Simulation summary

When the reaction C4H11O3Si* + H* → C4H10 + H2O3Si* at a full inhibitor layer of butyltrihydroxysilane (bound by Si(nBu)(OH)3 → SiC4H11O3* + H*; 2.8 per nm²) on SiOCH, modeled as methylated amorphous SiO2 with 2.8 Si-CH3 and 1.4 OH per nm² (1.45 nm² cell) is calculated with ωB97M-V//r²SCAN+rVV10 (remark: r2SCAN+rVV10 missed its lab check on layers' densities and losses; one patch of a glass that a learned potential made; the slab may have a lower form), the activation barrier is 2.66 eV, the reaction energy (to the adsorbed products) is -0.85 eV, the reaction energy (to the separated products) is -0.35 eV and the desorption energy of the gaseous product is 0.50 eV. When gaseous HSCH2CH2SH (name: 1,2-ethanedithiol) is calculated with ωB97X-D3(BJ), the Hirshfeld charge on each SH group is -0.01 e and the Hirshfeld charge on each CH2 group is 0.01 e. When an O atom (neighbours Zn at 1.98 Å (which has 4 O), In at 2.11 Å (6 O), In at 2.13 Å (6 O), Zn at 2.19 Å (5 O)) in low-density amorphous InGaZnO4 (5.53 g/cm³) (defect-free, quenched sample 1, 1 eV broadening, energy scale calibrated to ZnO's measured peak) is calculated with LAK with a full core hole on r²SCAN geometries (remark: not checked against measurements; a learned potential made the glass), the peak cross-section of the O K-edge absorption (1st of 2 peaks) is 0.74 Mb and the peak cross-section of the O K-edge absorption (2nd of 2 peaks) is 1.04 Mb. When the reaction Ru(tmm)(CO)3 → Ru(tmm)(CO)2* + CO (Ru(tmm)(CO)3 = tricarbonyl(trimethylenemethane)ruthenium) at a full inhibitor layer of (dimethylamino)trimethylsilane (bound by SiMe3(NMe2) + H* → SiC3H9* + C2H7N; 3.0 per nm²), less one molecule per cell, on hydroxylated monoclinic ZrO2(-111), with 4.5 bridging OH per nm² (1.33 nm² cell) is calculated with ωB97M-V//r²SCAN+rVV10 (remark: not checked against measurements), the reaction energy (from the separated reactants to the adsorbed products) is 0.48 eV and the reaction energy (from the separated reactants to the separated products) is 0.48 eV. When CN adsorbed on Si-terminated CoSi2(111) precovered with 16.1 Si per nm² (1.12 nm² cell) is calculated with rev-vdW-DF2 (remark: this method missed its lab check on clean surfaces), the formation energy (against CH4(g), NH3(g) and H2(g)) is 2.57 eV and the change in adsorption energy from the clean surface (positive if weaker) is 0.06 eV. When the reaction PH* → H* + P* on Si-terminated PtSi(011) (axes b < a < c) is calculated with r²SCAN+rVV10//rev-vdW-DF2 (remark: not checked against measurements), the reaction energy (each species adsorbed separately) is -0.30 eV. When gaseous HfCl3(dmp)⁻ (doublet, anion of: trichloro(3-dimethylaminopropyl)hafnium) is calculated with ωB97X-D3(BJ), the zero-point energy is 4.658 eV. When the gas-phase reaction Co(mmp)3 → Co(mmp)2 + mmp (mmp: 1-methoxy-2-methyl-2-propoxo) is calculated with a collision-limit estimate on ωB97M(2)//PBE0-D3(BJ) (remark: not checked against measurements; a ground state's spin is unsure), the log10 of an upper bound on the high-pressure rate constant in s⁻¹ (200 °C) is -0.7, the log10 of an upper bound on the high-pressure rate constant in s⁻¹ (300 °C) is 3.1 and the log10 of an upper bound on the high-pressure rate constant in s⁻¹ (400 °C) is 5.8. When the gas-phase dissociation W(NMe2) → W + NMe2 is calculated with B2GP-PLYP-D3(BJ)//ωB97X-D3(BJ) (remark: not checked against measurements; includes a large, rough spin-orbit shift; a ground state's spin is unsure), the bond dissociation energy at 0 K is 3.76 eV. When the reaction Hf(NMe2)4 → C8H23HfN4* + H* (by C-H scission; Hf(NMe2)4 = tetrakis(dimethylamido)hafnium) at a full inhibitor layer of isopropanol (bound by iPrOH → C3H7O* + ½ H2; 3.8 per nm²) on clean Ru(0001) (1.57 nm² cell, gas at 10 Pa) is calculated with transition-state theory on rev-vdW-DF2//r²SCAN+rVV10 (remark: not checked against measurements; an unconfirmed saddle; assumes that the H is carried off; the inhibitors move aside, over an unknown barrier; with estimated vibrations), the log10 of the net rate per site in s⁻¹, ignoring competing reactions (150 °C) is -14.6, the log10 of the net rate per site in s⁻¹, ignoring competing reactions (250 °C) is -13.1 and the log10 of the net rate per site in s⁻¹, ignoring competing reactions (350 °C) is -12.1. We ran harmonic transition-state theory on optB88-vdW//rev-vdW-DF2 on the reaction CH3OH* → CH2OH* + H* on Mo(110) precovered with 10.7 F per nm² (1.12 nm² cell) (remark: the same calculation in rev-vdW-DF2 missed its lab check on clean surfaces' barriers; the layer rearranges into a higher form than its reference, and a lower one may exist; the layer has a lower arrangement that the search missed; the barrier may be too high, as the path starts above the reactants' lowest state; counts from the reactant's rearranged layer; the top may be too high, as its layer is in a higher form than the reactant's) and found that its log10 of the backward rate constant in s⁻¹ (300 °C, per site at unit coverages) is 3.4. We ran ωB97M(2) with measured sublimation enthalpies on the deposition of solid Rh from Rh(CH2CHCH2)3 vapor and 51/2 equiv of O3 gas with release of 9 CO2, 51/2 O2 and 15/2 H2O as gases (remark: the same calculation in ωB97M-V missed its lab check) and found that its reaction enthalpy at 298 K is -104.07 eV.